Calculated properties

LaLu3O4F4 [Imm2, no. 44] was studied in SevenNet-0 (machine-learned potential), where its lowest zone-centre optic mode frequency (negative when imaginary) equals -54.42 cm^-1.